ferroelectric orthorhombic HfO2, Ru interstitial | DD-RSH-CAM (remark: a lower state may be missing; less sure for a partly filled d or f shell; the carriers may be the host's own; a charge may not be stable; this method missed its lab check) | (+5/+4) defect level above the top of the valence band 1.00 eV | (+5/+4) defect level below the bottom of the conduction band 6.10 eV
zircon-type HfSiO4, Zn interstitial | G₀W₀@r2SCAN + r2SCAN relaxation energies (remark: a lower state may be missing; the host's gap may be too narrow; the carriers probably lie mostly on the host's atoms; not converged with the cell's size; not checked against measurements) | (0/-2) defect level above the top of the valence band 6.60 eV